[RPBE on r²SCAN+rVV10 geometries] wurtzite Al0.67Sc0.33N(0001) film sandwiched between two Mo(110) electrodes under short-circuit boundary conditions, 8 cation planes thick, ordered alloy with zigzag chains of the rarer cation, bcc Mo strained to fit the film, abrupt single-domain model, with 1/3 N removed and 1/3 O added for each outermost cation at its top interface, polarized toward the top interface (remark: not checked against measurements; includes any change in the interface's reconstruction): energy change from the stoichiometric interface, relative to N2 and O2 at 0 K, uncorrected = -2.96 eV per N replaced